Task: estimate the PBEsol result for hexagonal Al<sub>4</sub>C<sub>4</sub>LiNa<sub>3</sub> (P-6m2).
Answer: ΔE<sub>f</sub> 0.24 eV per atom

Task: estimate the HSEsol result for cubic HfLa (Pm-3m) (remark: doubtful).
Answer: electronic density of states near the Fermi level (within about 0.2 eV) 0.766 states/eV per atom and average v<sub>F</sub> 4.079 10⁵ m/s

Q: What does PBEsol give for orthorhombic Ag<sub>2</sub>O<sub>2</sub>Pd (Immm) ((010)-plane biaxial strain: +1%) (remark: without LO-TO splitting)?
A: The maximum zone-center phonon frequency (no LO-TO splitting) is 468 cm-1.

Q: What does PET-OMAD-S (machine-learned potential) give for trigonal Al<sub>3</sub>As<sub>2</sub>Sb (P-3m1)?
A: The elastic stiffness coefficient c<sub>44</sub> is 40.34 GPa, the polycrystalline Poisson's ratio ν (Hill average) is 0.292, the longitudinal sound velocity v<sub>l</sub> (polycrystalline) is 4.911 km s⁻¹, the polycrystalline transverse sound velocity is 2.663 km s⁻¹ and the Debye temperature Θ<sub>D</sub> from the average sound velocity is 328.0 K.